Calculated properties

formula; symmetry; method; remark; top zone-centre optical mode [cm⁻¹]
NaAuO2 (sodium aurate); Cmcm, no. 63; r2SCAN; without LO-TO splitting; 613
GaGeSe3; P-31m, no. 162; r2SCAN+rVV10; without LO-TO splitting; 322